GaN, substitutional lead impurity at the gallium site, charge 0, spin 1/2, about C3v symmetry, nucleus: Ga with 4 N at 1.95 to 1.96 Å, 2.92 Å from the atom with the most spin by DD-PBE0 on HSE06 geometries (remark: the isotropic part lacks core polarization) -> Fermi contact term for ⁶⁹Ga -6.67 MHz, axial hyperfine coupling constant b of ⁶⁹Ga (with A∥ = a + 2b) 0.48 MHz